DFT results

With ωB97M-V//r²SCAN+rVV10, we obtain for the reaction Sn* + 4 F* + 3 Hdmae(g) → Sn vacancy + SnF(dmae)3(g) + 3 HF(g) (dmae = 2-dimethylaminoethoxide) at a top Sn atom (originally bonded to 5 O and 1 F) on fluorinated rutile SnO2(110), with 9.3 F per nm² (1.29 nm² cell) (remark: r2SCAN+rVV10 missed its lab check on which materials etch; sensitive to the slab's thickness) an overall reaction energy per atom removed of 5.16 eV.
Calculations on the reaction Hf* + 4 F* + Hhfac(g) → Hf vacancy + HfF3(hfac)(g) + HF(g) at a top Hf atom (originally bonded to 6 F; already out on the surface, 6.3 Å from its lattice site) on m-HfO$_2$($\bar{1}$11) fluorinated to 18.3 F per nm² (in a rebuilt form of the surface, 1.31 nm² cell) with r²SCAN+rVV10 (remark: this method missed its lab check on which materials etch; the surface has many rebuilt forms, and lower ones may exist; the surface is metastable, as it has a lower form) yield an overall reaction energy per atom removed of 2.46 eV.
With r²SCAN+rVV10, we obtain for the reaction Zr* + 4 F* + 3 Si(CH3)3(OCH3)(g) → Zr vacancy + ZrF(OCH3)3(g) + 3 SiF(CH3)3(g) at a top Zr atom (originally bonded to 6 F) on β-ZrF$_4$($\bar{1}$11) surface (1.80 nm² cell) (remark: this method missed its lab check on which materials etch) an overall reaction energy per atom removed of 2.46 eV.
With rev-vdW-DF2//r²SCAN+rVV10, we obtain for the reaction Hf* + 4 Cl* + 3 Hacnac(g) → Hf vacancy + HfCl(acnac)3(g) + 3 HCl(g) (acnac = 4-iminopent-2-en-2-olate) at a top Hf atom (originally bonded to 4 O and 3 Cl) on chlorinated m-HfO$_2$($\bar{1}$11), Cl areal density 9.2 × 10¹⁴ cm⁻² (1.31 nm² cell) (remark: r2SCAN+rVV10 missed its lab check on which materials etch; includes the strain of a crowded layer; may include a rearrangement of the surface) an overall reaction energy per atom removed of 0.57 eV.
Calculations on the reaction Sc* + 3 F* + 2 NH3(g) → Sc vacancy + ScF3(NH3)2(g) at a top Sc atom (originally bonded to 6 F) on ScF3(100) at its sixfold site (1.62 nm² cell) with ωB97M-V//r²SCAN+rVV10 (remark: not checked against measurements; includes a rearrangement of the surface; the vacancy's form may be peculiar to r2SCAN+rVV10) yield an overall reaction energy per atom removed of 2.04 eV.
Calculations on the etch reaction NiO(s) + 2 HCl(g) + PMe3(g) → NiCl2(PMe3)(g) + H2O(g) of NiO (bulk) [Fm-3m] with r²SCAN+rVV10 (remark: a structure isn't fully relaxed; another spin state is close in energy) yield an overall reaction energy per atom removed of -0.62 eV.
Calculations on the etch reaction BaF2(s) + TMEDA(g) → BaF2(TMEDA)(g) (TMEDA = tetramethylethylenediamine) of BaF$_2$ (bulk) [Fm-3m] with HSE06-D3(BJ)//r²SCAN+rVV10 (remark: only r2SCAN+rVV10 has a lab check's verdict) yield an overall reaction energy per atom removed of 2.83 eV.